First-principles data

Within PBE, Se₆SiW₆Zn in P6̄, #174 (+2.25% uniaxial strain along [0001], other dimensions held) is found to have a computed band gap of 0.0 eV.